Calculated properties

Within r2SCAN, CaBe$_{13}$ (Fm-3c) is found to have an imaginary part of the interband dielectric function at 3 eV of 12 and an imaginary part of the interband dielectric function at 5 eV of 11.